DFT results

[ωB97M-V/SMD//B3LYP-D4] second transition state in the aqueous cleavage of the Si-C bond of Si(OH)-CH2 at a corner of the cage Si4(CH2)6, whose other corners bear H (a cluster model of SiC) by OH⁻, 3 further explicit waters, etchant at 1 mol/L, associative path; at this point: Si-C breaks and H transfer: Si-C WBO (bond to leaving group) = 0.18, IAO-derived charge of the silicon center = 1.65 e, intrinsic atomic orbital (IAO) charge of the departing carbon = -1.22 e
[ωB97M-V/SMD//B3LYP-D4] the first transition state in the aqueous oxidation of the Si-C bond of Si(OH)2F-CH2SiH3 (a cluster model of SiC or SiCO) by H2O2 with F⁻, 3 further explicit waters, etchant at 1 mol/L, its parts already together, multistep oxidation; at this point: Si-O forms and H transfer: Si-C WBO (bond to leaving group) = 0.77, IAO-derived charge of the silicon center = 1.85 e, intrinsic atomic orbital (IAO) charge of the departing carbon = -1.13 e, bond order (Wiberg) of the nascent Si–O bond = 0.22
[ωB97M-V/SMD//B3LYP-D4] transition state in the aqueous cleavage of the Si-C bond of Si(OSiH3)(OH)2-CH3 (a cluster model of a low-k organosilicate) by H3PO4, 3 further explicit waters, etchant at 1 mol/L, direct path with no adduct; at this point: Si-O forms, Si-C breaks and 3 H transfers: Si-C WBO (bond to leaving group) = 0.43, IAO-derived charge of the silicon center = 1.82 e, intrinsic atomic orbital (IAO) charge of the departing carbon = -0.92 e, bond order (Wiberg) of the nascent Si–O bond = 0.48
[ωB97M-V/SMD//B3LYP-D4] intermediate in aqueous HF2⁻ etching of the Si-C bond of the organosilicate low-k model cluster Si(OH)3-CH3, no further explicit waters, etchant at 1 mol/L, associative path; at this point: adduct: Si-C WBO (bond to leaving group) = 0.75, IAO-derived charge of the silicon center = 1.83 e, intrinsic atomic orbital (IAO) charge of the departing carbon = -0.94 e, Wiberg bond index of the newly formed Si–F bond = 0.45
[ωB97M-V/SMD//B3LYP-D4] the second transition state in the aqueous cleavage of the Si-C bond of SiF3-C≡CH (a cluster model of a low-k film, as made or after a plasma) by acid hydrolysis with H3O⁺, 3 further explicit waters, etchant at 1 mol/L, associative path; at this point: Si-C breaks and H transfer: Si-C WBO (bond to leaving group) = 0.41, IAO-derived charge of the silicon center = 2.01 e, intrinsic atomic orbital (IAO) charge of the departing carbon = -0.51 e
[ωB97M-V/SMD//B3LYP-D4] third transition state in the aqueous cleavage of the Si-C bond of Si(OH)F2-CH2SiH3 (a cluster model of SiC or SiCO) by two HF, 3 further explicit waters, etchant at 1 mol/L, its parts already together, associative path; at this point: Si-C breaks and 3 H transfers: Si-C WBO (bond to leaving group) = 0.47, IAO-derived charge of the silicon center = 1.94 e, intrinsic atomic orbital (IAO) charge of the departing carbon = -1.12 e
[ωB97M-V/SMD//B3LYP-D4] first transition state in the aqueous cleavage of the Si-C bond of Si(OH)3-CH2F (a cluster model of a low-k film, as made or after a plasma) by HF2⁻, 3 further explicit waters, etchant at 1 mol/L, associative path; at this point: Si-F forms and H transfer: Si-C WBO (bond to leaving group) = 0.73, IAO-derived charge of the silicon center = 1.81 e, intrinsic atomic orbital (IAO) charge of the departing carbon = -0.38 e, bond order (Wiberg) of the nascent Si–F bond = 0.20
[ωB97M-V/SMD//B3LYP-D4] the first transition state in the aqueous cleavage of the Si-C bond of SiF3-CH2SiH3 (a cluster model of SiC or SiCO) by water (helped by ethylenediamine), 3 further explicit waters, etchant at 1 mol/L, associative path; at this point: Si-O forms and H transfer: Si-C WBO (bond to leaving group) = 0.83, IAO-derived charge of the silicon center = 2.00 e, intrinsic atomic orbital (IAO) charge of the departing carbon = -1.15 e, bond order (Wiberg) of the nascent Si–O bond = 0.07